{"formula": "HfO₂ (monoclinic, P21/c)", "case": "pinned to the (101) surface mesh of the polar phase at +1% biaxial strain, own lowest-energy film orientation", "xc": "DFT-PBEsol", "remark": "not checked against measurements; the monoclinic phase is strongly distorted; functionals disagree widely", "mean static permittivity (at fixed strain)": 48.9, "static permittivity normal to the film (at fixed strain, with its long axis at about 45° to the film's normal, its twofold axis in the film's plane and the normal within its acute angle)": 32.8, "lowest principal static permittivity (at fixed strain)": 17.9, "middle principal static permittivity (at fixed strain)": 30.7, "highest principal static permittivity (at fixed strain)": 98.3}
{"formula": "polar orthorhombic (Pca21) ZrO2 with Se on 6.25% of the anion sites", "case": "stress-free, Zr32O60Se4 cell", "xc": "DFT-HSE06", "mean static permittivity (at fixed strain)": 29.0, "static permittivity along the long axis a (at fixed strain)": 24.7, "static permittivity along b (at fixed strain)": 27.3, "static permittivity along the polar axis c (at fixed strain)": 35.1}
{"formula": "ZrO₂:Ge (6.25 cat%) in the monoclinic P21/c phase", "case": "coherent with the (111) plane of the polar phase at +2% biaxial strain, in its own most stable orientation, one SQS supercell (Zr₃₀Ge₂O₆₄)", "xc": "DFT-PBEsol", "remark": "not checked against measurements", "mean static permittivity (at fixed strain)": 22.0, "static permittivity normal to the film (at fixed strain, with its long axis at about 55° to the film's normal, its twofold axis at about 55° to the film's normal and the normal within its obtuse angle)": 22.4, "mean optical permittivity": 5.45, "lowest principal static permittivity (at fixed strain)": 18.2, "middle principal static permittivity (at fixed strain)": 23.4, "highest principal static permittivity (at fixed strain)": 24.5}
{"formula": "orthorhombic Pca2₁ Hf₀.₅Zr₀.₅O₂", "case": "(101) film, in-plane biaxial strain +3%, a single quasi-random Hf₁₆Zr₁₆O₆₄ configuration", "xc": "r2SCAN+rVV10", "remark": "not checked against measurements", "mean static permittivity (at fixed strain)": 28.1, "static permittivity normal to the film (at fixed strain)": 25.3, "mean optical permittivity": 4.89, "static permittivity along the long axis a (at fixed strain)": 21.0, "static permittivity along b (at fixed strain)": 31.5, "static permittivity along the polar axis c (at fixed strain)": 31.9}
{"formula": "monoclinic (P21/c) Hf0.5Zr0.5O2 with In on 12.5% of the cation sites and Ta on 12.5% of the cation sites", "case": "stress-free, one quasi-random Hf12Zr12In4Ta4O64 cell", "xc": "DFT-r2SCAN", "mean static permittivity (at fixed strain)": 19.6, "lowest principal static permittivity (at fixed strain)": 15.9, "middle principal static permittivity (at fixed strain)": 20.7, "highest principal static permittivity (at fixed strain)": 22.2}
{"formula": "La-doped tetragonal (P42/nmc) ZrO₂ with La on 6.25% of cation sites and compensating vacancies on 1.56% of O sites", "case": "coherent with the (111) plane of the polar phase at 0% biaxial strain, in its own most stable orientation, one SQS supercell (Zr₃₀La₂O₆₃)", "xc": "DFT-r2SCAN", "remark": "the same calculation in r2SCAN+rVV10 missed its lab check", "mean static permittivity (at fixed strain)": 51.2, "static permittivity normal to the film (at fixed strain, with its fourfold axis at about 55° to the film's normal)": 48.7, "lowest principal static permittivity (at fixed strain)": 20.7, "middle principal static permittivity (at fixed strain)": 60.5, "highest principal static permittivity (at fixed strain)": 72.4}
{"formula": "m-ZrO₂ (space group P21/c) with substitutional Y at 6.25% and Ga at 6.25% of cation sites plus charge-compensating vacancies at 3.12% of O sites", "case": "zero stress, one Zr₂₈Y₂Ga₂O₆₂ special quasirandom structure (SQS)", "xc": "DFT-PBEsol", "mean static permittivity (at fixed strain)": 19.9, "lowest principal static permittivity (at fixed strain)": 17.1, "middle principal static permittivity (at fixed strain)": 20.5, "highest principal static permittivity (at fixed strain)": 22.2}
{"formula": "rutile (001) TiO₂/SiO₂ SL", "case": "3 and 1 cation planes in turn, stress-free, space group Amm2, the ideal rutile cell's axes a ≤ b, single domain at 0 K and fixed strain", "xc": "DFT-PBEsol", "remark": "the same calculation in r2SCAN+rVV10 missed its lab check; the cell is polar, so this may be a frozen ferroelectric's response; undoped rutile TiO2 comes out much too soft", "mean static permittivity": 61.0, "static permittivity normal to the layers": 101, "static permittivity along a": 41.0, "static permittivity along b": 41.0, "static permittivity along c": 101}